Calculated properties

With r2SCAN shifted to the HSE06 gap, we obtain for CsGaHP3O10 in C2, monoclinic a threshold energy for direct absorption of 1 per micrometer of 7.82 eV, a theoretical offset of the absorption onset above the band gap of 0.95 eV, a threshold energy for direct absorption of 10 per micrometer of 8.79 eV, an α_direct at λ = 589 nm of 0.00 per μm and an ideal solar cell efficiency for a 0.5 μm thick absorber with direct absorption only of 0.0 %.
Calculations on Fr2(OH)Br in P21/m, monoclinic with r2SCAN+rVV10 shifted to the HSE06 gap yield a threshold energy for direct absorption of 1 per micrometer of 4.77 eV, a theoretical offset of the absorption onset above the band gap of 0.43 eV, a threshold energy for direct absorption of 10 per micrometer of 5.93 eV, an α_direct at λ = 589 nm of 0.00 per μm and an ideal solar cell efficiency for a 0.5 μm thick absorber with direct absorption only of 0.0 %.
With r2SCAN+rVV10 shifted to the HSE06 gap, we obtain for Cs6Br5Cl in C2/m a threshold energy for direct absorption of 1 per micrometer of 5.63 eV, a theoretical offset of the absorption onset above the band gap of 0.03 eV, a threshold energy for direct absorption of 10 per micrometer of 6.15 eV, an α_direct at λ = 589 nm of 0.00 per μm and an ideal solar cell efficiency for a 0.5 μm thick absorber with direct absorption only of 0.0 %.
With r2SCAN shifted to the HSE06 gap, we obtain for CaSbAsO6 in P-31c a threshold energy for direct absorption of 1 per micrometer of 5.46 eV, a theoretical offset of the absorption onset above the band gap of 0.37 eV, a threshold energy for direct absorption of 10 per micrometer of 6.10 eV, an α_direct at λ = 589 nm of 0.00 per μm and an ideal solar cell efficiency for a 0.5 μm thick absorber with direct absorption only of 0.0 %.
Calculations on NaAgSnCl4 in Imma with r2SCAN+rVV10 shifted to the HSE06 gap yield a threshold energy for direct absorption of 1 per micrometer of 3.74 eV, a theoretical offset of the absorption onset above the band gap of 0.17 eV, a threshold energy for direct absorption of 10 per micrometer of 4.23 eV, an α_direct at λ = 589 nm of 0.00 per μm and an ideal solar cell efficiency for a 0.5 μm thick absorber with direct absorption only of 0.4 %.
With r2SCAN shifted to the HSE06 gap, we obtain for Na2S2O6·2H2O in Pnma, orthorhombic a threshold energy for direct absorption of 1 per micrometer of 7.35 eV, a theoretical offset of the absorption onset above the band gap of 0.01 eV, a threshold energy for direct absorption of 10 per micrometer of 7.41 eV, an α_direct at λ = 589 nm of 0.00 per μm and an ideal solar cell efficiency for a 0.5 μm thick absorber with direct absorption only of 0.0 %.
Calculations on RbPbTbBr6 in P-31c with r2SCAN+rVV10 shifted to the HSE06 gap (remark: 4f levels left out) yield a threshold energy for direct absorption of 1 per micrometer of 5.07 eV, a theoretical offset of the absorption onset above the band gap of 0.04 eV, a threshold energy for direct absorption of 10 per micrometer of 5.07 eV, an α_direct at λ = 589 nm of 0.00 per μm and an ideal solar cell efficiency for a 0.5 μm thick absorber with direct absorption only of 0.0 %.
With r2SCAN+rVV10 shifted to the HSE06 gap, we obtain for AgTa2F12 in P-1 a threshold energy for direct absorption of 1 per micrometer of 3.25 eV, a theoretical offset of the absorption onset above the band gap of 0.04 eV, a threshold energy for direct absorption of 10 per micrometer of 4.85 eV, an α_direct at λ = 589 nm of 0.00 per μm and an ideal solar cell efficiency for a 0.5 μm thick absorber with direct absorption only of 0.4 %.
With r2SCAN+rVV10 shifted to the HSE06 gap, we obtain for RbAuCl2 in P63/mmc, hexagonal a threshold energy for direct absorption of 1 per micrometer of 5.54 eV, a theoretical offset of the absorption onset above the band gap of 0.55 eV, a threshold energy for direct absorption of 10 per micrometer of 6.00 eV, an α_direct at λ = 589 nm of 0.00 per μm and an ideal solar cell efficiency for a 0.5 μm thick absorber with direct absorption only of 0.0 %.
With r2SCAN+rVV10 shifted to the HSE06 gap, we obtain for C10H6Br6HgN2 in C2/m, monoclinic a threshold energy for direct absorption of 1 per micrometer of 3.90 eV, a theoretical offset of the absorption onset above the band gap of 0.33 eV, a threshold energy for direct absorption of 10 per micrometer of 4.55 eV, an α_direct at λ = 589 nm of 0.00 per μm and an ideal solar cell efficiency for a 0.5 μm thick absorber with direct absorption only of 0.1 %.
Calculations on Sb(CH3)(N3)2 in P-1, triclinic with r2SCAN+rVV10 shifted to the HSE06 gap yield a threshold energy for direct absorption of 1 per micrometer of 3.88 eV, a theoretical offset of the absorption onset above the band gap of 0.20 eV, a threshold energy for direct absorption of 10 per micrometer of 4.11 eV, an α_direct at λ = 589 nm of 0.00 per μm and an ideal solar cell efficiency for a 0.5 μm thick absorber with direct absorption only of 0.1 %.
Calculations on CsKMoO4 in P21/m, monoclinic with r2SCAN shifted to the HSE06 gap yield a threshold energy for direct absorption of 1 per micrometer of 6.25 eV, a theoretical offset of the absorption onset above the band gap of 0.09 eV, a threshold energy for direct absorption of 10 per micrometer of 6.30 eV, an α_direct at λ = 589 nm of 0.00 per μm and an ideal solar cell efficiency for a 0.5 μm thick absorber with direct absorption only of 0.0 %.
With r2SCAN+U+rVV10 shifted to the HSE06 gap, we obtain for KCdCrCl6 in P-31c, trigonal a threshold energy for direct absorption of 1 per micrometer of 4.30 eV, a theoretical offset of the absorption onset above the band gap of 0.07 eV, a threshold energy for direct absorption of 10 per micrometer of 4.87 eV, an α_direct at λ = 589 nm of 0.00 per μm and an ideal solar cell efficiency for a 0.5 μm thick absorber with direct absorption only of 0.0 %.
Calculations on C12H13FO4 in P21 with r2SCAN+rVV10 shifted to the HSE06 gap yield a threshold energy for direct absorption of 1 per micrometer of 4.69 eV, a theoretical offset of the absorption onset above the band gap of 0.19 eV, a threshold energy for direct absorption of 10 per micrometer of 4.75 eV, an α_direct at λ = 589 nm of 0.00 per μm and an ideal solar cell efficiency for a 0.5 μm thick absorber with direct absorption only of 0.0 %.
With r2SCAN shifted to the HSE06 gap, we obtain for NaSrCuS2 in P2/c, monoclinic a threshold energy for direct absorption of 1 per micrometer of 3.93 eV, a theoretical offset of the absorption onset above the band gap of 0.53 eV, a threshold energy for direct absorption of 10 per micrometer of 4.24 eV, an α_direct at λ = 589 nm of 0.00 per μm and an ideal solar cell efficiency for a 0.5 μm thick absorber with direct absorption only of 0.1 %.
With r2SCAN shifted to the HSE06 gap, we obtain for KGdP4O12 in C2/c, monoclinic a threshold energy for direct absorption of 1 per micrometer of 7.51 eV, a theoretical offset of the absorption onset above the band gap of 0.07 eV, a threshold energy for direct absorption of 10 per micrometer of 9.79 eV, an α_direct at λ = 589 nm of 0.00 per μm and an ideal solar cell efficiency for a 0.5 μm thick absorber with direct absorption only of 0.0 %.
Calculations on C10H8Cl2N2OPb in C2, monoclinic with r2SCAN+rVV10 shifted to the HSE06 gap yield a threshold energy for direct absorption of 1 per micrometer of 3.13 eV, a theoretical offset of the absorption onset above the band gap of 0.07 eV, a threshold energy for direct absorption of 10 per micrometer of 3.13 eV, an α_direct at λ = 589 nm of 0.00 per μm and an ideal solar cell efficiency for a 0.5 μm thick absorber with direct absorption only of 2.7 %.
Calculations on Na2LuWO4(PO4) in Ibca with r2SCAN shifted to the HSE06 gap yield a threshold energy for direct absorption of 1 per micrometer of 6.51 eV, a theoretical offset of the absorption onset above the band gap of 0.05 eV, a threshold energy for direct absorption of 10 per micrometer of 6.82 eV, an α_direct at λ = 589 nm of 0.00 per μm and an ideal solar cell efficiency for a 0.5 μm thick absorber with direct absorption only of 0.0 %.
Calculations on TaOBr3 in C2/m, monoclinic with r2SCAN+rVV10 shifted to the HSE06 gap yield a threshold energy for direct absorption of 1 per micrometer of 3.46 eV, a theoretical offset of the absorption onset above the band gap of 0.08 eV, a threshold energy for direct absorption of 10 per micrometer of 3.69 eV, an α_direct at λ = 589 nm of 0.00 per μm and an ideal solar cell efficiency for a 0.5 μm thick absorber with direct absorption only of 1.4 %.
With r2SCAN+rVV10 shifted to the HSE06 gap, we obtain for Sr3CaI8 in R-3m, rhombohedral a threshold energy for direct absorption of 1 per micrometer of 5.21 eV, a theoretical offset of the absorption onset above the band gap of 0.71 eV, a threshold energy for direct absorption of 10 per micrometer of 5.43 eV, an α_direct at λ = 589 nm of 0.00 per μm and an ideal solar cell efficiency for a 0.5 μm thick absorber with direct absorption only of 0.0 %.
Calculations on RbTl2BiBr6 in R3, rhombohedral with r2SCAN+rVV10 shifted to the HSE06 gap yield a threshold energy for direct absorption of 1 per micrometer of 3.96 eV, a theoretical offset of the absorption onset above the band gap of 0.02 eV, a threshold energy for direct absorption of 10 per micrometer of 4.25 eV, an α_direct at λ = 589 nm of 0.00 per μm and an ideal solar cell efficiency for a 0.5 μm thick absorber with direct absorption only of 0.0 %.
With r2SCAN+U shifted to the HSE06 gap, we obtain for SrCoTaO5 in C2/c a threshold energy for direct absorption of 1 per micrometer of 2.98 eV, a theoretical offset of the absorption onset above the band gap of 0.08 eV, a threshold energy for direct absorption of 10 per micrometer of 3.61 eV, an α_direct at λ = 589 nm of 0.00 per μm and an ideal solar cell efficiency for a 0.5 μm thick absorber with direct absorption only of 4.1 %.
Calculations on Bi4(BO3)4(O2) in P-1, triclinic with r2SCAN shifted to the HSE06 gap yield a threshold energy for direct absorption of 1 per micrometer of 2.97 eV, a theoretical offset of the absorption onset above the band gap of 0.12 eV, a threshold energy for direct absorption of 10 per micrometer of 5.64 eV, an α_direct at λ = 589 nm of 0.00 per μm and an ideal solar cell efficiency for a 0.5 μm thick absorber with direct absorption only of 3.8 %.
With r2SCAN+U shifted to the HSE06 gap, we obtain for Rb2USi3O9 in P63/m, hexagonal a threshold energy for direct absorption of 1 per micrometer of 5.24 eV, a theoretical offset of the absorption onset above the band gap of 1.69 eV, a threshold energy for direct absorption of 10 per micrometer of 6.22 eV, an α_direct at λ = 589 nm of 0.00 per μm and an ideal solar cell efficiency for a 0.5 μm thick absorber with direct absorption only of 0.0 %.